Calculated properties

oxidative addition reaction CoCl2 + SiH4 → CoH(SiH3)Cl2 in the gas phase by ωB97X-D3(BJ) (remark: a species has a lower, rearranged form; a species is a high-lying sextet, not what would really form) => Hirshfeld charge on Co in the product 0.30 e